DFT results

transition state for diffusion of O into the ferromagnetic Co(0001) surface, 2.1 O/nm², most stable subsurface site at depth ≤ 2.15 Å ↔ most stable site at depth 2.15–4.3 Å
functional: rev-vdW-DF2
maximum displacement of the host atoms: 0.30 Å
lattice distortion energy of the host: 1.64 eV

transition state of nitrogen in-diffusion at the (111) surface of iridium, the most weakly bound atom of an adsorbed layer of 5.2 N atoms/nm² (3 per cell), with the others left on the surface, between its most stable site up to 2.15 Å deep and that 2.15 to 4.3 Å deep
functional: rev-vdW-DF2
max. host atom displacement (combined effect of all N in the cell): 0.32 Å
substrate deformation energy per supercell caused by all its N atoms: 2.76 eV

subsurface N_i in CuAl2(001) (θ phase, Al termination), weakest-bound N at 9.6 atoms/nm² (7/cell), most stable site at 2.15–4.3 Å depth, others still adsorbed
functional: rev-vdW-DF2
remark: the layer reconstructs the surface, and other reconstructions may be lower; a whole plane shifted sideways, so it may depend on the slab's size; metastable, as a structure with another adatom moved lies lower
max. host atom displacement (combined effect of all N in the cell): 1.40 Å
substrate deformation energy per supercell caused by all its N atoms: 3.36 eV

atomic B on the Rh(111) surface, 1.8 B atoms/nm², most stable site
functional: rev-vdW-DF2
maximum displacement of the host atoms: 0.11 Å
lattice distortion energy of the host: 0.16 eV

saddle-point configuration for an inward C hop at the (Al,Co)-terminated CoAl(110) surface, 1.5 C/nm², most stable subsurface site at depth ≤ 2.15 Å ↔ most stable site at depth 2.15–4.3 Å
functional: rev-vdW-DF2
maximum displacement of the host atoms: 0.50 Å
lattice distortion energy of the host: 1.77 eV

transition state for diffusion of N into the Si-terminated tetragonal WSi2(112) surface, 1.2 N/nm², most stable subsurface site at depth ≤ 2.15 Å ↔ most stable site at depth 2.15–4.3 Å
functional: rev-vdW-DF2
maximum displacement of the host atoms: 0.32 Å
lattice distortion energy of the host: 1.23 eV

transition state of hydrogen in-diffusion at the (111) surface of copper, 9.9 at./nm² of adsorbed H (5 per simulation cell), path linking the weakest-bound atom's most stable surface and subsurface (to 2.15 Å depth) sites, others as surface spectators
functional: rev-vdW-DF2
remark: the saddle leads to a state with another adatom moved
max. host atom displacement (combined effect of all H in the cell): 0.29 Å
substrate deformation energy per supercell caused by all its H atoms: 0.40 eV

atomic O on the Si-terminated MnP-type RhSi(011) surface, axes b < a < c, 1.3 O atoms/nm², most stable site
functional: rev-vdW-DF2
maximum displacement of the host atoms: 0.22 Å
lattice distortion energy of the host: 0.26 eV

subsurface N_i beneath Al/Ir-terminated IrAl(110), energetically most favourable site up to 2.15 Å into the slab, at 2.0 N atoms per square nanometre
functional: rev-vdW-DF2
maximum displacement of the host atoms: 0.56 Å
lattice distortion energy of the host: 1.04 eV

transition state of hydrogen in-diffusion at the (0001) surface of ruthenium, 15.7 at./nm² of adsorbed H (9 per simulation cell), path linking the weakest-bound atom's most stable surface and subsurface (to 2.15 Å depth) sites, others as surface spectators
functional: rev-vdW-DF2
max. host atom displacement (combined effect of all H in the cell): 0.14 Å
substrate deformation energy per supercell caused by all its H atoms: 0.38 eV

saddle-point configuration for an inward H hop at the (Al,Rh)-terminated RhAl(110) surface, 1.3 H/nm², most stable subsurface site at depth ≤ 2.15 Å ↔ most stable site at depth 2.15–4.3 Å
functional: rev-vdW-DF2
maximum displacement of the host atoms: 0.21 Å
lattice distortion energy of the host: 0.38 eV

boron interstitial in the subsurface region of tetragonal MoSi2(112) (Si-terminated), energetically most favourable site up to 2.15 Å into the slab, at 1.2 B atoms per square nanometre
functional: rev-vdW-DF2
maximum displacement of the host atoms: 0.69 Å
lattice distortion energy of the host: 1.39 eV

atomic C on the Ru/Si-terminated CsCl-type RuSi(110) surface, 1.4 C atoms/nm², most stable site
functional: rev-vdW-DF2
maximum displacement of the host atoms: 0.38 Å
lattice distortion energy of the host: 0.66 eV

subsurface interstitial C under the Si-terminated Mo3Si(110) surface, 1.5 C atoms/nm², most stable site up to 2.15 Å deep
functional: rev-vdW-DF2
maximum displacement of the host atoms: 0.92 Å
lattice distortion energy of the host: 1.71 eV

atomic P on the Ni/Si-terminated NiSi(111) surface, axes b < a < c, 1.3 P atoms/nm², most stable site
functional: rev-vdW-DF2
maximum displacement of the host atoms: 0.19 Å
lattice distortion energy of the host: 0.18 eV

N adatom on the Si-terminated IrSi(011) surface, axes b < a < c, 1.3 N atoms/nm², most stable site
functional: rev-vdW-DF2
maximum displacement of the host atoms: 0.55 Å
lattice distortion energy of the host: 0.66 eV

F absorbed interstitially below the stepped Mo(321) surface, weakest-bound F at 5.4 atoms/nm² (3/cell), most stable site at 2.15–4.3 Å depth, others still adsorbed
functional: rev-vdW-DF2
max. host atom displacement (combined effect of all F in the cell): 0.36 Å
substrate deformation energy per supercell caused by all its F atoms: 2.29 eV

O adatom on the Si-terminated NiSi2(111) surface, O coverage 2.0 atoms/nm², lowest-energy site
functional: rev-vdW-DF2
maximum displacement of the host atoms: 0.16 Å
lattice distortion energy of the host: 0.16 eV

subsurface interstitial F under the Al-terminated γ-TiAl(110) surface, indices of the four-atom cell, 1.5 F atoms/nm², most stable site 2.15 to 5 Å deep
functional: rev-vdW-DF2
maximum displacement of the host atoms: 0.43 Å
lattice distortion energy of the host: 0.98 eV